Computed values

1. Bi2 Cd1 Sn1 in P4/mmm, No. 123: LAK near-Fermi-level density of states (DOS, window half-width ≈ 0.2 eV) 0.489 states/eV per atom, ⟨vF⟩ 8.315 10⁵ m/s
2. Al6 Ta1 in C2/m, No. 12: DFT (PBEsol) elastic Debye temperature θD 388.0 K
3. Bi2 Cs2 Ni1 in Cmcm, No. 63, on the lattice of Cs2PdBi2: r2SCANh computed E_gap 1.07 eV
4. H1 Na1 S1 in Aem2, No. 39, on the lattice of AgHS: DSH computed E_gap 6.04 eV
5. Al5 Cu4 Rh1 in C2/m, No. 12, +4.5% biaxial strain in the (010) plane: hybrid DFT (HSE06) computed E_gap 0.00 eV
6. Pd6Si in P4/mmm: PET-OMat-S (machine-learned potential) min. optical phonon freq. at Γ (imag. as negative) 76.68 cm⁻¹
7. Ga3Al2P4Sb in R3m: DFT (PBEsol) (remark: doubtful: the gap is so narrow that the bands may be crossed or inverted) computed Eg^dir 0.148 eV
8. K2AgMnBr6 in C2/m, spins ferromagnetic: DFT-LDA (remark: doubtful: it includes the strain energy of another functional's geometry) E_form -1.23 eV per atom